Computed values

Task: estimate the r2SCAN+D3(BJ)-ATM result for Ca at the K position (CaK) in LaKO₂ (space group P6₃/mmc) (1-in-8 replacement).
Answer: computed widest gap near the Fermi level 4.027 eV and computed gap between filled and empty levels 0.000 eV

Q: What does DFT (PBEsol) give for Co₅Fe₂Ge (space group Pbam)?
A: The density of states within about 0.4 eV of the Fermi level is 0.984 states/eV per atom, the spin polarisation near the Fermi level is -13.52 %, the shear modulus (Hill average) is 85.98 GPa, the Young's modulus (Hill average) is 227.9 GPa, the largest spin moment on one atom is 2.563 μB and the Poisson's ratio (Hill average) is 0.326.

Q: What does r2SCAN meta-GGA give for Ag₂Au₆Mn (space group C2/m)?
A: The shortest distance between two atoms is 2.850 Å.

Task: estimate the HSE06 hybrid DFT result for Zn₂Cd₃S₂Se₃ (space group Cm).
Answer: computed widest gap near the Fermi level 1.617 eV and computed gap between filled and empty levels 1.617 eV